PET-OMat-S (machine-learned potential) gives InBN2 (P-4m2) (remark: doubtful) a Tr(κ_L)/3 at 300 K of 22.68 W/(m K), an in-plane (⊥ c) lattice thermal conductivity at 300 K of 23.96 W/(m K), a κ_L along the c axis at 300 K of 20.14 W/(m K) and a mean phonon thermal conductivity κ_ph at 300 K, excluding phonon-isotope scattering of 22.81 W/(m K).

PET-OMat-S (machine-learned potential) gives Al2BN3 (I-4m2) a Tr(κ_L)/3 at 300 K of 38.38 W/(m K), an in-plane (⊥ c) lattice thermal conductivity at 300 K of 42.97 W/(m K), a κ_L along the c axis at 300 K of 29.19 W/(m K) and a mean phonon thermal conductivity κ_ph at 300 K, excluding phonon-isotope scattering of 38.70 W/(m K).

PBEsol predicts that cristobalite-type BAsO4 (I-4) (remark: doubtful) has a Tr(κ_L)/3 at 300 K of 38.76 W/(m K), an in-plane (⊥ c) lattice thermal conductivity at 300 K of 40.86 W/(m K), a κ_L along the c axis at 300 K of 34.56 W/(m K) and a mean phonon thermal conductivity κ_ph at 300 K, excluding phonon-isotope scattering of 38.86 W/(m K).

PET-MAD-S 1.6 (machine-learned potential) predicts that MgGeN2 (P3m1) (-0.8% biaxial strain in the (0001) plane) has a Tr(κ_L)/3 at 300 K of 60.16 W/(m K), an in-plane (⊥ c) lattice thermal conductivity at 300 K of 67.58 W/(m K), a κ_L along the c axis at 300 K of 45.31 W/(m K) and a mean phonon thermal conductivity κ_ph at 300 K, excluding phonon-isotope scattering of 68.47 W/(m K).

PET-OMat-S (machine-learned potential) predicts that dolomite (MgCaC2O6) has a Tr(κ_L)/3 at 300 K of 6.226 W/(m K), an in-plane (⊥ c) lattice thermal conductivity at 300 K of 6.575 W/(m K), a κ_L along the c axis at 300 K of 5.528 W/(m K) and a mean phonon thermal conductivity κ_ph at 300 K, excluding phonon-isotope scattering of 6.268 W/(m K). Measurements on it find a thermal conductivity of 5.5 W/(m K) (dolomite, polycrystal, 298 K), a thermal conductivity of 4.7 W/(m K) (dolomite, single crystal, in the basal plane, 298 K) and a thermal conductivity of 4.3 W/(m K) (dolomite, single crystal, along c, 298 K).

PET-OMat-S (machine-learned potential) predicts that B1 calcium selenide (+1% biaxial strain in the (001) plane) has a Tr(κ_L)/3 at 300 K of 11.23 W/(m K), an in-plane (⊥ c) lattice thermal conductivity at 300 K of 10.68 W/(m K), a κ_L along the c axis at 300 K of 12.35 W/(m K) and a mean phonon thermal conductivity κ_ph at 300 K, excluding phonon-isotope scattering of 12.13 W/(m K).

PBEsol predicts that ordered AlSb0.75P0.25 (#215) has a Tr(κ_L)/3 at 300 K of 27.00 W/(m K) and a mean phonon thermal conductivity κ_ph at 300 K, excluding phonon-isotope scattering of 27.74 W/(m K).

PET-MAD-S 1.6 (machine-learned potential) predicts that MgAl2O4 spinel (Fd-3m) has a Tr(κ_L)/3 at 300 K of 33.24 W/(m K) and a mean phonon thermal conductivity κ_ph at 300 K, excluding phonon-isotope scattering of 33.71 W/(m K). In the lab, it shows a thermal conductivity of 15 W/(m K) (ceramic).